Simulation summary

Crystal & Space group & Case & Method & Remark & Energy change of the overall reaction per etched atom [eV] \\
\hline
bulk crystalline AlF3 & R-3c & etch reaction AlF3(s) + H2(g) → AlHF2(g) + HF(g) & r2SCAN+rVV10 & - & 5.05 \\
F-terminated α-Al2O3(0001) (10.2 F/nm²) & - & reaction Al* + 3 F* + 2 SiH4(g) → Al vacancy + AlH2F(g) + 2 SiH3F(g) at a top Al atom (originally bonded to 3 F and 3 O), in a rebuilt form of the surface, 1.37 nm² cell & rev-vdW-DF2//r2SCAN+rVV10 & r2SCAN+rVV10 missed its lab check on which materials etch; the starting site has a lower form; the surface has many rebuilt forms, and lower ones may exist & 5.11 \\
amorphous HfF4 & - & reaction Hf* + 4 F* + HBr(g) → Hf vacancy + HfF3Br(g) + HF(g) at a top Hf atom (originally bonded to 6 F), 1.39 nm² cell & ωB97M-V//r2SCAN+rVV10 & r2SCAN+rVV10 missed its lab check on which materials etch; one site of one small amorphous model & 3.23 \\
bulk Cu & Fm-3m & etch reaction Cu(s) + 2 H(Me2amd)(g) → Cu(Me2amd)2(g) + H2(g) (Me2amd = N,N'-dimethylacetamidinate) & r2SCAN+rVV10 & - & 2.10 \\
LaF3 surface with (0001) orientation & - & reaction La* + 3 F* + CH3SH(g) → La vacancy + LaF2(SCH3)(g) + HF(g) at a top La atom (originally bonded to 9 F), 1.33 nm² cell & rev-vdW-DF2//r2SCAN+rVV10 & r2SCAN+rVV10 missed its lab check on which materials etch & 6.31 \\
NiCl2 surface with (10-14) orientation & - & reaction Ni* + 2 Cl* + iPrOH(g) → Ni vacancy + NiCl(OiPr)(g) + HCl(g) at a top Ni atom (originally bonded to 5 Cl), 1.44 nm² cell & r2SCAN+rVV10 & this method missed its lab check on which materials etch & 3.99 \\
bulk crystalline ZrF4 & C2/c & etch reaction ZrF4(s) + CH4(g) → ZrF3(CH3)(g) + HF(g) & RPBE//r2SCAN+rVV10 & only r2SCAN+rVV10 has a lab check's verdict & 2.70 \\
bulk crystalline CuCl2 & C2/m & etch reaction CuCl2(s) + 2 CH4(g) → Cu(CH3)2(g) + 2 HCl(g) & HSE06-D3(BJ)//r2SCAN+rVV10 & only r2SCAN+rVV10 has a lab check's verdict & 5.20 \\
bulk crystalline MgCl2 & R-3m & etch reaction MgCl2(s) + 2 HCOOH(g) → Mg(HCOO)2(g) + 2 HCl(g) & rev-vdW-DF2//r2SCAN+rVV10 & only r2SCAN+rVV10 has a lab check's verdict & 1.97 \\
fluorinated monoclinic HfO2(-111), with 18.3 F per nm² & - & reaction Hf* + 4 F* + 2 pyridine(g) → Hf vacancy + HfF4(py)2(g) (py = pyridine) at a top Hf atom (originally bonded to already come out onto the surface, 6.3 Å from its site, and has 6 F), in a rebuilt form of the surface, 1.31 nm² cell & RPBE//r2SCAN+rVV10 & not checked against measurements; the surface has many rebuilt forms, and lower ones may exist; the surface is metastable, as it has a lower form & -0.13 \\
fluorinated m-ZrO2(-111), F areal density 18.0 × 10¹⁴ cm⁻² & - & reaction Zr* + 4 F* + Sn(acac)2(g) → Zr vacancy + ZrF3(acac)(g) + SnF(acac)(g) at a top Zr atom (originally bonded to already come out onto the surface, 6.4 Å from its site, and has 6 F), in a rebuilt form of the surface, 1.33 nm² cell & r2SCAN+rVV10 & this method missed its lab check on which materials etch; the surface has many rebuilt forms, and lower ones may exist; the surface is metastable, as it has a lower form & 2.07 \\
bulk crystalline GaF3 & R-3c & etch reaction GaF3(s) + HCl(g) → GaF2Cl(g) + HF(g) & rev-vdW-DF2//r2SCAN+rVV10 & only r2SCAN+rVV10 has a lab check's verdict & 1.81 \\